formula	symmetry	functional	result
NaCu₂NbS₄	Ama2	hybrid DFT (HSE06)	calculated band gap 2.58 eV
AlTeBr	Pnma	r²SCAN+D4	volume 32.9 Å³/atom
RuBe	P6₃/mmc	DFT (r2SCAN)	density 8.58 g/cm³; cohesive energy 5.24 eV/atom; states at Fermi level 0.67 per eV per atom
BaNi2V2O8	R-3	r²SCAN+rVV10	bulk modulus 85 GPa
ZrCuSiAs-type LaZnAsO	P4/nmm	r²SCAN+rVV10	density 6.54 g/cm³; energy above competing phases -135 meV/atom; cohesive energy 5.06 eV/atom
Mn2CoPd4	P2/m	DFT (r2SCAN)	energy of formation -0.31 eV/atom
Ti3Ge	Pm-3n	DFT-PBE	volume 16.1 Å³/atom
RbSrVO₄	Cmcm	DFT-PBE	energy of formation -2.61 eV/atom
KTaCl6	I-4	r²SCAN+rVV10	density 3.13 g/cm³; energy above competing phases 16 meV/atom; cohesive energy 3.99 eV/atom
Ca₃LaBi₃	R3c	r²SCAN+rVV10	calculated band gap 0.36 eV
antimony trioxide (Sb₂O₃)	Pnnm	r²SCAN+rVV10	net moment 0.00 μB/atom
Ag₂PbP₂	Cmcm	r²SCAN+rVV10	density 7.55 g/cm³; energy above competing phases 101 meV/atom; cohesive energy 3.24 eV/atom; states at Fermi level 0.40 per eV per atom